DFT results

When a Ga atom (bonded to 4 O; 2.88 Å from the defect) at interstitial H (charge -1; as a hydroxyl; nearest metals Ga at 2.4 Å, Ga at 2.5 Å, Ga at 2.7 Å, In at 2.8 Å and Ga at 2.9 Å) in amorphous InGaZnO4 is calculated with LAK on r2SCAN geometries (remark: such values missed their lab check; a learned potential made the glass; it may ionize in a larger cell; metals trap two of the electrons, and in HSE06 such forms are almost never as stable as charge +1; the sign means little, as η is near 1), the quadrupole coupling C_Q of ⁷¹Ga is 18.7 MHz.